1. tetragonal CuCo7 (#123), -1.5% biaxial strain in the (001) plane: DFT-PBE net magnetic moment μ 1.41 μB/atom
2. tetragonal Ag2Li3F5 (#139), at 1.5 GPa: DFT-PBEsol volumetric strain -2.029 %
3. Al3GaP2As2 (Fmm2): DFT-PBE atomic volume 22.2 Å3/atom
4. ScGaO3 (R3c), at 7.5 GPa: DFT-PBE volumetric strain -4.004 %
5. W4SeS7 (R3m), +1% biaxial strain in the (0001) plane: GFN1-xTB (tight binding) atomic volume 17.4 Å3/atom
6. B2 nickel monoaluminide, +3.6% uniaxial strain along [001]: DFT-PBE DOS within ~0.2 eV of E_F 0.434 states/eV per atom, Fermi velocity averaged over the Fermi surface 6.771 10⁵ m/s, uniaxial tensile stress (negative in compression) 3.316 GPa
7. theta-Al2Cu (#140): DFT-r2SCAN (remark: doubtful: it includes the strain energy of another functional's geometry) ΔE_f -0.16 eV/atom [measured: formation enthalpy -40.2 kJ/mol (θ)]
8. L12 Pt3Ag (Pm-3m): DFT-r2SCAN ΔE_f 0.01 eV/atom
9. orthorhombic lithium hydrosulfide (#26): DFT-PBEsol computed min. direct gap 3.314 eV
10. tetragonal thallium monotelluride (#140), +2% biaxial strain in the (100) plane, other dimensions held: DFT-PBEsol (remark: doubtful) DOS within ~0.4 eV of E_F 0.295 states/eV per atom
11. Fe3Co4Ni2Si3 (P-3m1), +2% biaxial strain in the (0001) plane: DFT-PBE strain perpendicular to the (0001) plane -1.548 %
12. orthorhombic ZnAl (#65): DFT (LDA) DOS within ~0.2 eV of E_F 0.355 states/eV per atom, Fermi velocity averaged over the Fermi surface 13.49 10⁵ m/s